When LiSrAs (P63/mmc) is calculated with SOGGA11, the electron band mass is 0.21 m_0.

When LiScAuAl (F-43m) is calculated with DFT-r2SCAN, the electron band mass is 0.80 m_0.

We ran r2SCAN+D3(BJ) on Hf₂SSe₃ (Pm, #6) and found that its electron band mass is 0.50 m_0.

When HgCdZn2Se4 (Pmm2) is calculated with DFT-r2SCAN, the electron band mass is 0.08 m_0.

When MgAs₂O₆ (P3̄1m, #162) is calculated with r2SCAN-L, the electron band mass is 0.38 m_0.

When RbAlSi (P-6m2) is calculated with DFT-r2SCAN, the electron band mass is 0.30 m_0.

When MgHgS₂ (R3̄m, #166) is calculated with DFT-PBEsol (remark: doubtful), the electron band mass is 0.27 m_0.

When Sn₃SeS₅ (R3, #146) is calculated with r2SCAN+D3(BJ), the electron band mass is 0.42 m_0.

We ran r2SCAN+D3(BJ) on Sb₄TeSe₅ (Cm, #8) (remark: doubtful: the gap is so narrow that the bands may be inverted) and found that its electron band mass is 0.38 m_0.

When Mg₂CdZnS₄ (P4̄m2, #115) is calculated with DFT-r2SCAN, the electron band mass is 0.24 m_0.

When Ga₃Al₄P₃As₄ (R3m, #160) is calculated with DFT-r2SCAN (remark: doubtful), the electron band mass is 0.36 m_0.

When Pb₄SnSe₂Te₃ (R3m, #160) is calculated with DFT-PBEsol (remark: doubtful: the gap is so narrow that the bands may be inverted), the electron band mass is 0.11 m_0.

When K₅H₄F (Immm, #71) is calculated with DFT-r2SCAN, the electron band mass is 0.66 m_0.

When AgCuCdGeS₄ (I4̄, #82) is calculated with SOGGA, the electron band mass is 0.08 m_0.

We ran rev-vdW-DF2 on SrSeS (Cmcm) (remark: doubtful: two programs disagree under rev-vdW-DF2) and found that its electron band mass is 0.44 m_0.

We ran DFT (LDA) on Si2Se3S (P21) and found that its electron band mass is 0.54 m_0.